## an extra Ge atom in amorphous Hf41Si11N48, relaxed from the largest voids, mean over sites
r²SCAN results
remark: not checked against measurements; a learned potential made the glass
solution energy (against bulk Ge): 0.92 eV

## gas-phase abstraction from Sn(CH3)4 by NH2 to form Sn(CH2)(CH3)3 and NH3
transition-state theory with Eckart tunneling on ωB97M-V//ωB97X-D3(BJ) results
log10 of the reaction probability per collision (100 °C, high-pressure limit): -7.4
log10 of the reaction probability per collision (200 °C, high-pressure limit): -6.7
log10 of the reaction probability per collision (300 °C, high-pressure limit): -6.2
log10 of the reaction probability per collision (400 °C, high-pressure limit): -5.7

## baddeleyite-type hafnium(IV) oxide, defect pair of Nb substituting for Hf and Zr substituting for Hf, charge 0, spin 1/2, about C1 symmetry, nucleus: Hf with 7 O at 2.04 to 2.26 Å, 3.29 Å from the atom with the most spin
HSE results
net spin on the atom (in its Voronoi cell): 0.001 electrons

## wurtzite ZnO with Li on 16.7% of the cation sites and Sc on 16.7% of the cation sites, stress-free, one quasi-random Zn32Li8Sc8O48 cell, lowest unconstrained path found for polarization reversal in 48 formula units
HSE06 on r2SCAN+rVV10 geometries results
calculated band gap (at the transition state): 2.75 eV

## ordered inverse spinel dizinc stannate (P4_122), Co at an interstitial site
r2SCAN with HSE06 band edges results
remark: a lower state may be missing; a charge may not be stable; an unsure finite-size correction; the carriers may be the host's own; the guest may have taken a host atom's site
zero phonon line (electron capture at charge +4): 3.06 eV
relaxation energy (electron capture at charge +4): 0.52 eV
mean phonon energy (electron capture at charge +4): 66 meV
lower bound on the Huang Rhys factor (electron capture at charge +4): 7.8
classical barrier to nonradiative capture (electron capture at charge +4): 3.12 eV
emission width at 300 K (electron capture at charge +4): 0.47 eV

## gaseous SnF4(PH3), name: tetrafluoro(phosphine)tin
binary-encounter-Bethe (BEB) theory on Hartree-Fock orbitals with an ωB97M-V threshold results
remark: this method missed its lab check
peak total electron-impact ionization cross section: 10.1 Å²

## rutile tin(IV) oxide, defect pair of Ta substituting for Sn and a missing Sn atom, charge -2, spin 1/2, about C1 symmetry, nucleus: Sn with 6 O at 1.97 to 2.10 Å, 5.07 Å from the atom with the most spin
DD-PBE0 on HSE06 geometries results
net spin on the atom (in its Voronoi cell): 0.000 electrons

## aqueous conversion of [Sn(C6H5O2)(H2O)2]⁺ (distorted seesaw, singlet, ligand bound by 1 phenolic O and 1 phenolic OH, protonated at coordinated phenolic O) to [Sn(C6H5O2)(H2O)3]⁺ (seesaw, singlet, ligand bound by 1 phenolic O, protonated at phenolic O), balanced by liquid water; ligand, in any protonation state: catecholate
PBE0-D3(BJ)/SMD//B3LYP-D4 with no outer waters results
remark: not checked against measurements
standard Gibbs energy change at 25 °C: 18.5 kJ/mol

## (Ca, Zr)-codoped w-AlN with Ca on 8.33% and Zr on 8.33% of cation sites, Al40Ca4Zr4N48 SQS (one configuration), (0001) film strained biaxially by -3%, homogeneous +P to -P or reverse switching through the layered hexagonal structure
r²SCAN results
remark: the same calculation in r2SCAN+rVV10 missed its lab check; real films switch at far lower fields
intrinsic coercive field from the path's steepest slope (forward): 49.6 MV/cm
intrinsic coercive field from the path's steepest slope (backward): 48.5 MV/cm

## reaction AlH3(N(CH3)3)* → AlH2(N(CH3)3)* + H* on Al/Ir-terminated IrAl(110) precovered with 9.8 F per nm², in-plane cell area 1.02 nm²
optB88-vdW//rev-vdW-DF2 results
remark: the same calculation in rev-vdW-DF2 missed its lab check on clean surfaces' barriers; the layer has a lower arrangement that the search missed; the surface itself rearranges; counts from the reactant's rearranged layer; the top may be too high, as its layer is in a higher form than the reactant's; the search may have missed a lower arrangement of the layer; may include a further rebuilding of the surface; the clean surface's value is doubtful
energy of the transition state less that on the clean surface, both relative to the gas: -1.18 eV

## β-Si3N4(0001) terminated with 6.0 NH2/nm² and 6.0 NH/nm², etch step (*N)2(*NH)SiF + HF(g) + H2O(g) → (*N)2SiF2···*NH2 + H2O(g) (HF adding across the Si-N back bond (to *NH), with H2O as the proton's relay), surface area of 1.50 nm² per cell
transition-state theory on ωB97M-V//r2SCAN+rVV10 with a CCSD(T) cluster correction results
remark: r2SCAN+rVV10 missed its lab check on barriers; a lower path may exist
log10 of the rate constant of crossing the barrier in s⁻¹ (from the adsorbed state, 25 °C): -14.5
log10 of the rate constant of crossing the barrier in s⁻¹ (from the adsorbed state, 250 °C): -3.0
log10 of the rate constant of crossing the barrier in s⁻¹ (from the adsorbed state, 600 °C): 3.2

## amorphous InGaZnO4 surface model (OH coverage = 6.9 nm⁻²), band of the rock of CH3 bonded to N (the 3rd highest in wavenumber of 4 such; one mode per cell) at the reacting site before the step O-H* + O-SiMe2(NMe2)* → (O)2SiMe2* + HNMe2 (earlier: SiMe2(NMe2)2 binds at O-H and loses NMe2 as HNMe2), in-plane cell area of 1.2 nm²
rev-vdW-DF2 results
remark: such values missed their lab check in r2SCAN+rVV10; one small patch, and a learned potential made the glass
harmonic wavenumber: 1083 cm-1

## gold dialuminide (AuAl2) (Fm-3m), CaF2-type, under pure shear stress on (111) along [11-2]
r²SCAN results
remark: not checked against measurements; approximate; only a few wavevectors were tested
true stress at the first instability (an elastic one): 9.42 GPa
engineering shear strain at the first instability: 20.5 %

## macedonite (lead(II) titanate), Ba substituting for Ti
r²SCAN results
Bader charge of the Ba atom (defect charge 0): 1.53 e
Bader charge of the Ba atom (defect charge -2): 1.49 e

## surface reaction Mo(CH2CHCHCH2)3_ads → Mo(CH2CHCHCH2)2(CH2CHCHCH)_ads + H_ads on single-crystal Mo(110)
harmonic transition-state theory on rev-vdW-DF2 results
remark: this method missed its lab check on barriers
log10 of the forward rate constant in s⁻¹ (200 °C): 12.2
log10 of the forward rate constant in s⁻¹ (300 °C): 12.4
log10 of the forward rate constant in s⁻¹ (400 °C): 12.5
log10 of the backward rate constant in s⁻¹ (300 °C, per site at unit coverages): 2.1

## short-circuited CoSi2(001)/Hf0.5Zr0.5O2(001)/CoSi2(001) capacitor with a ferroelectric Pca2_1 film and Si-terminated electrodes, 8 cation planes thick, ordered alloy, fluorite-type CoSi2 strained to fit the film, abrupt single-domain model, polarization counted from cubic fluorite, with 1 O removed for each outermost cation at its top interface, polarized away from the top interface
PBEsol on r2SCAN+rVV10 geometries results
remark: not checked against measurements; the electrode is strained by up to 5.1%
out-of-plane electric field in the film (negative if it opposes the polarization): 0.7 MV/cm

## amorphous As2Se3, one N2 molecule, at one cell's bottleneck, centred 2.17 Å from the nearest atom of the undisturbed glass, closest contact N to As 2.96 Å
r2SCAN+rVV10 results
remark: a learned potential made the glass; one of the path's saddles is unconfirmed, so the barrier may be too low; a lower path may be missing; the top is approximate, as no saddle converged
length of the hop over the barrier: 1.7 Å
largest net move of an atom of the glass in the hop over the barrier: 1.8 Å
barrier of that single hop from its shallower side (at coarser settings): 0.12 eV
barrier of that single hop from its deeper side (at coarser settings): 0.13 eV

## Mo3Si (Pm-3n), La on Si's site, rich limits set by the pure elements or spontaneous vacancies, ignoring other compounds
RPBE on r2SCAN geometries results
remark: not checked against measurements
solution energy (Mo-rich, La from bulk La): 5.00 eV
solution energy (Si-rich, La from bulk La): 6.22 eV

## reaction Pt(CH3)(Cp)* → Pt(Cp)* + CH3* on Pt(111)
RPBE//rev-vdW-DF2 results
remark: this method puts whole depositions too far uphill; an adsorbate's ring lies on the surface, and has nearly left its metal
reaction energy (each species adsorbed separately): -0.65 eV

## diffusion of the interstitial C along the coincidence interface of IrAl(110) with O-terminated α-quartz SiO2(0001), matched at 10:6 surface cells, rotated by 0°, SiO2 strained by 1.4% and -0.6%
GGA-PBEsol results
remark: the same calculation in r2SCAN missed its lab check; an idealized interface
migration barrier (along [001]): 2.59 eV
migration barrier (along [1-10]): 2.27 eV
migration barrier in the easiest direction minus the bulk's: 2.05 eV
migration barrier in the easiest direction minus the bulk's, plus the segregation energy: -2.57 eV

## reaction Ni(dmap)2* → Ni(CH3N(CH3)CH2C(CH3)O)(dmap)* + H* on Al/Ni-terminated NiAl(110) precovered with 1.8 CH3CH(CH2)CH3 per nm², 1.64 nm² cell, dmap: 1-dimethylamino-2-propoxide
harmonic transition-state theory on rev-vdW-DF2 results
remark: this method missed its lab check on clean surfaces' barriers; the barrier may be far too high, as the path may not begin at the reactant's lowest pose; any barrier to entering the layer is left out; may be too fast, as any rise to the separated fragments isn't counted
log10 of the reaction probability per collision from the gas (300 °C, if the layer doesn't block it): 0.0

## gallium monoarsenide (GaAs), vanadium substituting for Ga, charge -1, spin 3/2, about C3v symmetry, nucleus: V with 4 As at 2.50 to 2.51 Å, part of the defect and with the most spin
r2SCAN on HSE06 geometries results
net spin on the atom (in its Voronoi cell): 2.677 electrons

## the gas-phase ion-pair formation e⁻ + FeBr(CO)3 → FeBr(CO)2⁻ + CO⁺ + e⁻
CCSD(T)//ωB97X-D3(BJ) results
remark: not checked against measurements; some of this molecule's thresholds have a large triples correction; a ground state's spin is unsure
thermochemical threshold energy at 0 K: 12.76 eV

## Q³ α-cristobalite SiO2(101) surface (4.9 SiOH nm⁻²), band of the torsion of OH bonded to Si (mixed with the torsion of OH bonded to B; one mode per cell) at the reacting site before the step B-O-H* + HfCl4 → B-O-HfCl3* + HCl (earlier: BCl3 binds at O-H and loses Cl as HCl, then H2O replaces the grafted group's Cl with OH, releasing HCl (twice)), in-plane cell area of 1.6 nm²
r2SCAN+rVV10 results
share of the named motion in the band: 43 %

## In2O3 (amorphous), O atom (bonded to 4 In at 2.13 to 2.27 Å), pristine structure from quench run 7
r2SCAN with semicore states results
remark: such values missed their lab check; a learned potential made the glass
quadrupole coupling C_Q of ¹⁷O: 1.71 MHz

## the reaction Mo(PF3)* → Mo* + PF3* on Mo/N-terminated β-Mo2N(001)
harmonic transition-state theory on optB88-vdW//rev-vdW-DF2 results
remark: the same calculation in rev-vdW-DF2 missed its lab check on barriers; further bonds break past the saddle
log10 of the forward rate constant in s⁻¹ (200 °C): 10.1
log10 of the forward rate constant in s⁻¹ (300 °C): 10.4
log10 of the forward rate constant in s⁻¹ (400 °C): 10.6
log10 of the backward rate constant in s⁻¹ (300 °C, per site at unit coverages): 12.6

## metal-insulator-metal stack (amorphous Ta2O5, TiN(001) electrodes, O excess of 5.2 atoms/nm²), O atom (bonded to 2 Ta at 1.87 to 1.92 Å with an angle of 157°; 3.4 Å from the defect's centre; 5.2 Å into the amorphous Ta2O5 from the electrode's outer plane) at N on O's site (2.0 Å into the amorphous Ta2O5 from the electrode's outer plane) in a stack
LAK ΔSCF on r2SCAN geometries results
remark: atoms' shifts narrowly missed their lab check; one small model of the interface; the shift's zero is unsure by a few tenths of an eV
core-level O 1s binding-energy shift (relative to the mean line 3 to 5.5 Å from the metal in the amorphous Ta2O5 without the defect): -0.15 eV

## a-InGaZnO (In:Ga:Zn = 2:3:1), In atom (bonded to 5 O at 2.09 to 2.23 Å), pristine structure from quench run 7
r2SCAN with semicore states results
remark: such values missed their lab check, which had only other elements; a learned potential made the glass
quadrupole coupling C_Q of ¹¹⁵In: 315 MHz

## clean Si(111)-2×2 with adatoms, band of the Si-Ge stretch of GeH3 bonded to Si (mixed with the motion of the slab's own bonds; 2 modes per cell) at the reacting site after the step Ge2H6(g) → GeH3* + GeH3* (at an adatom and the nearest rest atom (bare Si and bare Si)), 1.5 nm² cell
r2SCAN+rVV10 results
remark: the product may have lower forms; less sure, as it couples to atoms that were held
share of the named motion in the band: 63 %

## cleavage of the Si–Ge bond by aqueous OH⁻ in the SiH2(GeH3)-GeH3 cluster model of SiGe, 4 additional explicit H₂O, etchant at 1 mol L⁻¹, associative reaction path
ωB97M-V/SMD//B3LYP-D4 results
remark: this method missed its lab check
Gibbs energy of the reactant complex relative to the separated reactants (25 °C): 29.3 kJ/mol
Gibbs energy of the first transition state relative to the separated reactants (Si-O forms, 25 °C): 51.0 kJ/mol
Gibbs energy of the first intermediate relative to the separated reactants (adduct, 25 °C): 25.2 kJ/mol
Gibbs energy of the second intermediate relative to the separated reactants (with the bond broken and a new group on the center, 25 °C): 12.8 kJ/mol
Gibbs energy of the third transition state relative to the separated reactants (H transfer, 25 °C): 24.8 kJ/mol
Gibbs energy of the product complex relative to the separated reactants (25 °C): -61.8 kJ/mol

## LiF(100) slab, reaction Li* + F* + THF(g) → Li vacancy + LiF(THF)(g) at a top Li atom (originally bonded to 5 F), surface area of 1.18 nm² per cell
ωB97M-V//r2SCAN+rVV10 results
remark: not checked against measurements
overall reaction energy per atom removed: 3.18 eV

## c-Si (Fd-3m) containing 1.5×10²¹ Be atoms per cm³ on lattice sites (3.12 at.%), periodic neutral impurities, r2SCAN lattice of the undoped host, spin-orbit coupling neglected
r²SCAN results
remark: not checked against measurements; the Fermi level is uncertain
Fermi level below the valence band edge: 0.653 eV
Fermi level below the conduction band edge: 1.290 eV